First-principles data

Within DFT-r2SCAN, AgAuSe4 (No. 13) is found to have an electron mass (at 14° from a) of 0.19 m_e, an electron mass (at 14° from the normal to the ab plane) of 0.34 m_e and an electron mass (along b) of 0.79 m_e.

Within r2SCAN+rVV10, C11H17N5O (No. 2) is found to have an electron mass (at 14° from [10−1]) of 39 m_e.

Within DFT-r2SCAN, Ag2SiS3 (No. 36) is found to have an electron mass (along c) of 0.19 m_e, an electron mass (along b) of 0.28 m_e and an electron mass (along a) of 0.35 m_e.

Ag6SeS2 (No. 12) was studied in DFT-r2SCAN, where its electron mass (at 11° from c) equals 0.25 m_e, its electron mass (along b) equals 0.29 m_e and its electron mass (at 11° from the normal to the bc plane) equals 0.38 m_e.

Within DFT-r2SCAN, La2Cu2O2TeS (No. 99) is found to have an electron mass (in the ab plane) of 0.45 m_e and an electron mass (along c) of 3.7 m_e.

GdScBr6 (No. 5) was studied in r2SCAN+rVV10, where its electron mass (along b) equals 42 m_e and its electron mass (at 3° from the normal to the bc plane) equals 50 m_e.

Within r2SCAN+rVV10, C12H8N4O9 (No. 2) is found to have an electron mass (at 9° from b) of 4.8 m_e, an electron mass (at 10° from the normal to the bc plane) of 5.5 m_e and an electron mass (at 2° from the normal to the ab plane) of 37 m_e.

Within DFT-r2SCAN, Bi2MgHfO6 (No. 14) is found to have an electron mass (at 10° from the normal to the bc plane) of 0.46 m_e, an electron mass (at 10° from c) of 0.73 m_e and an electron mass (along b) of 1.5 m_e.

Cs8As2Se (No. 71) was studied in r2SCAN+rVV10, where its electron mass (along c) equals 0.33 m_e, its electron mass (along a) equals 0.37 m_e and its electron mass (along b) equals 0.38 m_e.

Fr3K(TeO3)2 (No. 164) was studied in r2SCAN+rVV10, where its electron mass (in the ab plane) equals 1.1 m_e and its electron mass (along c) equals 5.8 m_e.

Within r2SCAN+rVV10, C12H14N2 (No. 4) is found to have an electron mass (along b) of 1.1 m_e and an electron mass (along a) of 7.2 m_e.

Within r2SCAN+U+rVV10, AcFe2Cl8 (No. 2) is found to have an electron mass (along a) of 19 m_e and an electron mass (normal to the ac plane) of 29 m_e.